DFT results

HSEsol run on zirconium molybdate (space group C2/m) finished: median photon energy of the optical transitions = 7.729 eV
GGA-PBEsol run on BiSb3O2S4 (space group Cm) finished: median photon energy of the optical transitions = 3.231 eV
HSE run on Cs2LiAgBr3Cl (space group P4mm) finished: median photon energy of the optical transitions = 9.926 eV
RS-DDH run on macedonite (lead titanate) finished: median photon energy of the optical transitions = 7.978 eV
r2SCAN0 run on CaAu2SiS4 (space group I222) finished: median photon energy of the optical transitions = 7.664 eV
mBJ run on Na2LiBiO4 (space group Fmmm) finished: median photon energy of the optical transitions = 6.580 eV
GGA-PBEsol run on rhombohedral BiAlO3 (space group R3c) finished: median photon energy of the optical transitions = 6.085 eV
GGA-PBEsol run on Zn2CdS2Se (space group Cmc21) finished: median photon energy of the optical transitions = 5.526 eV
r²SCAN run on Cs2RbNa15As6 (space group P31m) finished: median photon energy of the optical transitions = 2.883 eV, mixing energy relative to RbNa5As2 and CsNa5As2 in the P3m1 structure = 1.405 meV per atom
MS-PBEl run on Be2Si2NAs3 (space group C2) finished: median photon energy of the optical transitions = 4.849 eV
GGA-PBEsol run on CsTlCu2Ti2Se6 (space group Pm) finished: median photon energy of the optical transitions = 2.321 eV, mixing energy relative to TlCuTiSe3 and CsCuTiSe3 in the P21/m structure = 8.974 meV per atom
MGGAC run on c-boron phosphide finished: median photon energy of the optical transitions = 6.952 eV
r2SCAN-L run on Rb2CdZnF6 (space group Fm-3m), Hg-on-Cd substitution (Hg_Cd), 1 of 4 replaced finished: median photon energy of the optical transitions = 13.66 eV
MS0 run on Sr3CaZr4O12 (space group Pm) finished: median photon energy of the optical transitions = 8.913 eV
GGA-PBEsol run on Sn2Ge2SeTe3 (space group Cm) finished: median photon energy of the optical transitions = 1.379 eV
GGA-PBEsol run on BaCuAgO2 (space group C2/c) finished: median photon energy of the optical transitions = 4.727 eV, mixing energy relative to BaCu2O2 and BaAg2O2 in the I41/amd structure = -8.496 meV per atom, mh* (harmonic average over directions) = 0.757 m_e